Q: What does r²SCAN give for CaTi5O11 [Pnma]?
A: The high-frequency dielectric constant is 5.25, the ionic permittivity is 26.1, the n is 2.29, the birefringence Δn is 0.061, the below-bandgap Fresnel reflectance is 0.154 and the αe is 28.2 Å³ per formula unit.

Q: What does r²SCAN+rVV10 give for Cs4Au6S5 [P31m, #157] (absolute temperature 300 K)?
A: The force from third-order IFCs as % of that from second-order IFCs at classical thermal displacements is 23, the four-phonon scattering as a percentage of all scattering of heat-carrying phonons is 14 and the percentage of κ_lat carried by phonon coherences is 22.

Task: estimate the r²SCAN+SOC result for electrons in the conduction band of Ag2HgSiSeS3 [Cm, #8] (remark: The undoped crystal's own electrons and holes change the coefficient by 10 μV/K or more up to 10¹⁸ per cm³ at 900 K, and the second set's often at heavier doping and lower temperature too. Those values hang on the gap, and on giving electrons and holes the same relaxation time. r2SCAN usually makes a gap too narrow. HSE06 gives these bands a gap of 1.33 eV).
Answer: maximum power factor divided by relaxation time at 300 K 3.1 ×10¹⁰ W/(m K² s), maximum power factor divided by relaxation time at 600 K 12 ×10¹⁰ W/(m K² s) and maximum power factor divided by relaxation time at 900 K 23 ×10¹⁰ W/(m K² s)

Q: What does r²SCAN give for defect chalcopyrite HgGa2S4 [I-4]?
A: The highest polar longitudinal optical phonon frequency is 387 1/cm.

Task: estimate the r²SCAN+U result for infinite-layer SrFeO2 [P4/mmm].
Answer: root-mean-square displacement of Sr along one axis at 0 K 0.039 angstrom, root-mean-square displacement of Fe along one axis at 0 K 0.040 angstrom and root-mean-square displacement of O along one axis at 0 K 0.060 angstrom

Task: estimate the r²SCAN+SOC result for hole-type charge carriers in Heusler LiAg2In [Fm-3m, #225] (remark: The undoped crystal's own electrons and holes change the coefficient by 10 μV/K or more up to 10²¹ per cm³ at 300 K, up to 10²¹ at 600 K and up to 10²¹ at 900 K, and the second set's often at heavier doping and lower temperature too. Those values hang on the overlap, and on giving electrons and holes the same relaxation time. r2SCAN can close a real gap).
Answer: 300 K Seebeck coefficient when doped to 1e+18 carriers per cubic centimeter 0 μV/K, 300 K Seebeck coefficient when doped to 1e+19 carriers per cubic centimeter 0 μV/K, 300 K Seebeck coefficient when doped to 1e+20 carriers per cubic centimeter 0 μV/K and 300 K Seebeck coefficient when doped to 1e+21 carriers per cubic centimeter 0 μV/K

Q: What does PBEsol+SOC give for Y3SiTe2 [Immm, #71]?
A: The electron–phonon coupling constant λ is 0.24, the partial λ of the lowest three phonon branches relative to λ_tot is 20 %, the Tc is 0.00 K, the superconducting Tc from anisotropic theory is 0.00 K, the phonon-enhanced Sommerfeld coefficient is 5.9 mJ/(K² mol of formula units) and the total density of states at EF (spin up + spin down) is 0.34 per eV per atom.

Q: What does r²SCAN give for PdAs2 [C2/c] (at 300 K)?
A: The median group speed of heat-carrying modes in the direction of best heat conduction is 2.0 km s⁻¹ and the median phonon scattering time for heat-carrying modes in the direction of best heat conduction is 39 ps.

Task: estimate the r²SCAN+U result for Rh2O3(II)-type Fe2O3.
Answer: net spin moment 0.00 μB per atom
Measurements on Fe2O3 (phase not stated) find a saturation moment per atom of 0.48 μB (saturation moment at 0 K, printed per Fe atom, ferromagnetic form).

Q: What does r²SCAN give for chalcopyrite LiInTe2 (remark: signs depend on the cell's orientation)?
A: The second-order NLO tensor element d14 is 46.0 pm/V.

Task: estimate the r²SCAN+rVV10 result for YPaS4 [C2/m] (at 600 K).
Answer: median group speed of heat-carrying modes in the direction of best heat conduction 2.5 km s⁻¹ and median phonon scattering time for heat-carrying modes in the direction of best heat conduction 6.8 ps

Q: What does r²SCAN give for PtSO4 [P4_2/m, #84]?
A: The mean vibrational wavenumber of the Pt sublattice is 143 1/cm, the mean vibrational wavenumber of the S sublattice is 671 1/cm and the mean vibrational wavenumber of the O sublattice is 555 1/cm.

Task: estimate the r²SCAN+rVV10 result for AuAlSe2 [Ibam] (at 300 K).
Answer: lattice thermal conductivity κL 3.8 W/m·K, lattice thermal conductivity without isotope scattering 3.9 W/m·K, phonon thermal conductivity for a grain size of 100 nm 2.6 W/m·K, phononic thermal diffusivity 2.4 mm²/s, isochoric heat capacity Cv 1.59 MJ/(m³ K) and heat-capacity-weighted anharmonic linewidth-to-frequency ratio in percent 1.9

Task: estimate the r²SCAN and r²SCAN+rVV10 result for Rb2S2 [P-62m, #189] (remark: signs depend on the cell's orientation).
Answer: linear electrooptic coefficient r11 (electronic only) -0.13 pm/V

Task: estimate the r²SCAN result for PdSO4 [C2/c, #15].
Answer: hull distance 9 meV per atom, cohesive energy (E_coh) 4.13 eV per atom and calculated density 3.94 g/cm3

Q: What does r²SCAN give for Sr4IrO6 [R-3c, #167]?
A: The mean linear CTE at 300 K is 12.5 ×10⁻⁶ K⁻¹, the mean αL (300–1000 K) is 13.5 ×10⁻⁶ K⁻¹, the fully quasi-harmonic thermal expansion coefficient at 300 K is 13.3 ×10⁻⁶ K⁻¹, the electronic contribution to the thermal expansion coefficient is -0.1 ×10⁻⁶ K⁻¹, the Grüneisen parameter γ at 300 K is 1.60 and the thermal pressure coefficient at 300 K is 3.8 MPa/K.